Simulation summary

Calculations on B20 PtAl (calculated at 300 K) with r²SCAN (remark: metallic, and in good metals electrons carry most of the heat; the lattice part leaves out scattering by electrons, so may be too high) yield an electronic part of the thermal conductivity at 300 K derived from the electrical resistivity via the W–F law of 32 W/mK, a lattice thermal conductivity of 6.9 W/mK, a monoisotopic lattice thermal conductivity of 7.0 W/mK, a lattice thermal conductivity at a grain size of 100 nm of 4.6 W/mK, a phonon thermal diffusivity of 2.7 mm²/s, an isochoric volumetric heat capacity of 2.60 MJ/(m³ K) and a heat-capacity-weighted anharmonic linewidth (% of frequency) of 1.1.
Calculations on HfAl4C4 (P-3m1) (at 300 K) with r²SCAN (remark: metallic, and in good metals electrons carry most of the heat; the lattice part leaves out scattering by electrons, so may be too high) yield an electronic part of the thermal conductivity at 300 K derived from the electrical resistivity via the W–F law of 6.7 W/mK, a lattice thermal conductivity of 17 W/mK, a monoisotopic lattice thermal conductivity of 17 W/mK, a lattice thermal conductivity at a grain size of 100 nm of 12 W/mK, a phonon thermal diffusivity of 7.1 mm²/s, an isochoric volumetric heat capacity of 2.41 MJ/(m³ K) and a heat-capacity-weighted anharmonic linewidth (% of frequency) of 0.95.
With r²SCAN, we obtain for tetragonal zirconium telluride Zr$_5$Te$_4$ (I4/m) (calculated at 300 K) (remark: metallic, and in good metals electrons carry most of the heat; the lattice part leaves out scattering by electrons, so may be too high) an electronic part of the thermal conductivity at 300 K derived from the electrical resistivity via the W–F law of 8.9 W/mK, a lattice thermal conductivity of 5.0 W/mK, a monoisotopic lattice thermal conductivity of 5.1 W/mK, a lattice thermal conductivity at a grain size of 100 nm of 3.1 W/mK, a phonon thermal diffusivity of 3.2 mm²/s, an isochoric volumetric heat capacity of 1.56 MJ/(m³ K) and a heat-capacity-weighted anharmonic linewidth (% of frequency) of 0.67.
With r²SCAN+rVV10, we obtain for rhombohedral indium selenide In$_3$Se$_4$ (R-3m) (calculated at 300 K) (remark: metallic, and in good metals electrons carry most of the heat; the lattice part leaves out scattering by electrons, so may be too high) an electronic thermal conductivity at 300 K from the Wiedemann–Franz law (r2SCAN) of 7.4 W/mK, a κ$_L$,a of 1.1 W/mK, a b-axis lattice thermal conductivity of 1.1 W/mK and a κ$_{lat}$ (c axis) of 0.48 W/mK.
Calculations on hexagonal niobium sulfide Nb$_3$S$_4$ (P6$_3$/m) (calculated at 300 K) with r²SCAN (remark: metallic, and in good metals electrons carry most of the heat; the lattice part leaves out scattering by electrons, so may be too high) yield an electronic part of the thermal conductivity at 300 K derived from the electrical resistivity via the W–F law of 1.9 W/mK, a lattice thermal conductivity of 8.2 W/mK, a monoisotopic lattice thermal conductivity of 8.3 W/mK, a lattice thermal conductivity at a grain size of 100 nm of 5.4 W/mK, a phonon thermal diffusivity of 4.4 mm²/s, an isochoric volumetric heat capacity of 1.86 MJ/(m³ K) and a heat-capacity-weighted anharmonic linewidth (% of frequency) of 0.74.
With r²SCAN, we obtain for MoP (P-6m2) (at 300 K) (remark: metallic, and in good metals electrons carry most of the heat; the lattice part leaves out scattering by electrons, so may be too high) an electronic part of the thermal conductivity at 300 K derived from the electrical resistivity via the W–F law of 66 W/mK, a κ$_L$,a of 39 W/mK, a b-axis lattice thermal conductivity of 39 W/mK and a κ$_{lat}$ (c axis) of 67 W/mK.
Calculations on L12 Fe$_3$Ge (calculated at 300 K) with r²SCAN (remark: metallic, and in good metals electrons carry most of the heat; the lattice part leaves out scattering by electrons, so may be too high) yield a carrier thermal conductivity LσT at 300 K calculated with PBEsol of 31 W/mK, a lattice thermal conductivity of 14 W/mK, a monoisotopic lattice thermal conductivity of 14 W/mK, a lattice thermal conductivity at a grain size of 100 nm of 12 W/mK, a phonon thermal diffusivity of 4.5 mm²/s, an isochoric volumetric heat capacity of 3.11 MJ/(m³ K) and a heat-capacity-weighted anharmonic linewidth (% of frequency) of 0.94.
Calculations on hexagonal Hf (P6/mmm) (calculated at 300 K) with r²SCAN (remark: metallic, and in good metals electrons carry most of the heat; the lattice part leaves out scattering by electrons, so may be too high) yield an electronic part of the thermal conductivity at 300 K derived from the electrical resistivity via the W–F law of 20 W/mK, a lattice thermal conductivity of 9.9 W/mK, a monoisotopic lattice thermal conductivity of 10 W/mK, a lattice thermal conductivity at a grain size of 100 nm of 6.9 W/mK, a phonon thermal diffusivity of 5.4 mm²/s, an isochoric volumetric heat capacity of 1.84 MJ/(m³ K) and a heat-capacity-weighted anharmonic linewidth (% of frequency) of 1.4. Experiment gives Hf (hexagonal, P63/mmc) a thermal conductivity of 23 W/(m K).